First-principles data

- hydroxylated (001) face of monoclinic-phase ZrO2 bearing 7.5 bridging OH groups per square nanometer, C atom (in C6H16HfN2; bonded to 3 H and C; C-C 1.52 Å) of the adsorbed product of the step O-H* + O-Hf(NEtMe)3* → (O)2Hf(NEtMe)2* + HNEtMe (earlier: Hf(NEtMe)4 binds at O-H and loses NEtMe as HNEtMe), coverage 0.93 per nm²: PBEsol ΔSCF on r2SCAN+rVV10 geometries (remark: not checked against measurements; the product may have lower forms) C 1s core-level shift vs. C bound to 3 H and another C in gas-phase TEMAH -0.04 eV